When a (110) slab of AuCuSi (space group F-43m, no. 216) (film 8.1 angstroms in thickness) is calculated with GGA-PBEsol (remark: doubtful), the mean density of states in a window of roughly ±0.2 eV centred on EF is 0.274 states/eV per atom.
We ran v2-sregTM on the (010) surface of Hf2Ta3Si4 (space group P21/c) (10.2 Å film) (remark: doubtful: the average over energy may be far from the value at the Fermi level itself, and can even change the other way) and found that its mean density of states in a window of roughly ±0.2 eV centred on EF is 0.480 states/eV per atom.
We ran r²SCAN on a (100) slab of ZrNiSi2 (space group Cmcm, no. 63) (film 9.2 angstroms in thickness) and found that its mean density of states in a window of roughly ±0.2 eV centred on EF is 0.446 states/eV per atom.
We ran optPBE-vdW on a (11-20) slab of TaVB4 (space group P6/mmm, no. 191) (film 7.6 angstroms in thickness) and found that its mean density of states in a window of roughly ±0.2 eV centred on EF is 0.314 states/eV per atom.
We ran BEEF-vdW on Sr2Ir2CuSi3 (space group Amm2) and found that its mean density of states in a window of roughly ±0.2 eV centred on EF is 0.447 states/eV per atom.
We ran r²SCAN on a (100) slab of Hf2RuGe2 (space group P4/mbm, no. 127) (film 6.4 angstroms in thickness) and found that its mean density of states in a window of roughly ±0.2 eV centred on EF is 0.632 states/eV per atom.
We ran rev-vdW-DF2 on a thin film exposing the (001) face of MgHf4N5 (parent-cubic {100} orientation, thickness of about 9 Å, with replacement of the outermost magnesium by calcium) and found that its mean density of states in a window of roughly ±0.2 eV centred on EF is 0.182 states/eV per atom.
When a (110) slab of MnRh2Ga (space group Fm-3m, no. 225) (film 4.2 angstroms in thickness) is calculated with LDA (remark: doubtful), the mean density of states in a window of roughly ±0.2 eV centred on EF is 1.036 states/eV per atom.
When a thin film exposing the (0001) face of Co (around 10 Å in thickness) is calculated with LDA, the mean density of states in a window of roughly ±0.2 eV centred on EF is 0.960 states/eV per atom, the spin polarization around the Fermi energy is -66.78 % and the maximum atom-resolved spin moment is 1.707 Bohr magnetons.
We ran r²SCAN+rVV10 on TiMnS4 (space group P2/m, no. 10) and found that its mean density of states in a window of roughly ±0.2 eV centred on EF is 0.080 states/eV per atom, its spin polarization around the Fermi energy is 57.30 % and its maximum atom-resolved spin moment is 3.049 Bohr magnetons.
When the (10-10) surface of Y2Rh3Si (space group P63/mmc) (14.2 Å film) is calculated with optB88-vdW, the mean density of states in a window of roughly ±0.2 eV centred on EF is 0.614 states/eV per atom.
We ran LDA on a (110) slab of Ge2SbTe4 (space group C2/m, no. 12) (film 11.6 angstroms in thickness) and found that its mean density of states in a window of roughly ±0.2 eV centred on EF is 0.316 states/eV per atom.